DFT results

RPBE-D3//r2SCAN+rVV10 predicts that H2O2 on OH/H-terminated Si(100)-(2×1), one of each per dimer, with the OH groups all on one side of the dimer row (coverage 0.85 per nm², reacted: split into 2 × OH (on Si), 1 O-O bond opened) (remark: not checked against measurements; other products may be lower) has a ΔE_ads, reactive, from the gas phase (exothermic < 0) of -5.43 eV.
RPBE-D3//r2SCAN+rVV10 predicts that atomic N adsorbed on α-quartz SiO2(0001) with 9.7 geminal silanols per nm² (coverage 0.70 per nm², reacted: NOH (with OH from the surface, on Si)) (remark: the same calculation in r2SCAN+rVV10 missed its lab check; other products may be lower) has a ΔE_ads, reactive, from the gas phase (exothermic < 0) of -1.16 eV.